Simulation summary

crystal, symmetry, theory, result
FrNa5P2, Immm, r²SCAN+rVV10, hole effective mass along the a axis 0.65 m_0; hole effective mass along b 1.9 m_0; c-axis hole effective mass 11 m_0
LiAgO, I4/mmm, DFT-r2SCAN, m* of holes parallel to the (001) plane 1.9 m_0; c-axis hole effective mass 4.1 m_0
Pd2SeBr2, I4_1/amd, r²SCAN+rVV10, m* of holes parallel to the (001) plane 1.8 m_0; c-axis hole effective mass 0.41 m_0
Rb3HoTm2O6, C2/m, DFT-r2SCAN, hole effective mass along the a axis 1.7 m_0; hole effective mass along b 1.8 m_0; effective mass of holes along c* 3.4 m_0
Cs2PrErSe4, P2/m, r²SCAN+rVV10, hole effective mass along the a axis 0.53 m_0; hole effective mass along b 0.55 m_0; effective mass of holes along c* 3.4 m_0
NaGeWO5, C2/c, r²SCAN+U, hole effective mass at 4° from the c axis 1.5 m_0; m* of holes at 4° from the normal to (100) 5.8 m_0; hole effective mass along b 13 m_0
RbNa6SbO6, R-3m, DFT-r2SCAN, m* of holes parallel to the (001) plane 7.6 m_0; c-axis hole effective mass 14 m_0
Cs2RbBr3, P-3m1, r²SCAN+rVV10, m* of holes parallel to the (001) plane 3.9 m_0; c-axis hole effective mass 4.3 m_0